{"compound": "V7Ru", "space_group": "Im-3m", "method": "r2SCAN", "shear modulus μ [GPa]": 41.5, "Young's modulus of elasticity [GPa]": 117, "universal elastic anisotropy (A_U)": 2.2}
{"compound": "tetragonal Ba2Rh3PdSn4", "space_group": "P-4m2, tetragonal", "method": "r2SCAN", "shear modulus μ [GPa]": 12.5, "Young's modulus of elasticity [GPa]": 35.7, "universal elastic anisotropy (A_U)": 2.2}
{"compound": "tetragonal Ni7SnP2", "space_group": "I4/mmm, tetragonal", "method": "r2SCAN", "shear modulus μ [GPa]": 73.1, "Young's modulus of elasticity [GPa]": 195, "negative ratio of transverse to axial strain": 0.33, "inverse volume compressibility [GPa]": 193, "universal elastic anisotropy (A_U)": 0.35}
{"compound": "monoclinic YVO3", "space_group": "P21/c, monoclinic", "method": "r2SCAN+U", "shear modulus μ [GPa]": 94.7, "Young's modulus of elasticity [GPa]": 245, "negative ratio of transverse to axial strain": 0.29, "crystallographic density D_x [g/cm3]": 5.55, "inverse volume compressibility [GPa]": 198, "universal elastic anisotropy (A_U)": 0.14}
{"compound": "tetragonal Sr2Ag7Ga", "space_group": "P-4m2, tetragonal", "method": "r2SCAN", "shear modulus μ [GPa]": 7.1, "Young's modulus of elasticity [GPa]": 20.4, "universal elastic anisotropy (A_U)": 0.93}
{"compound": "tetragonal Mg3AgIn12", "space_group": "P4/mmm, tetragonal", "method": "r2SCAN", "shear modulus μ [GPa]": 5.5, "Young's modulus of elasticity [GPa]": 16.0, "universal elastic anisotropy (A_U)": 1.1}
{"compound": "WFe14Al", "space_group": "P4/mmm", "method": "r2SCAN", "shear modulus μ [GPa]": 60.3, "Young's modulus of elasticity [GPa]": 162}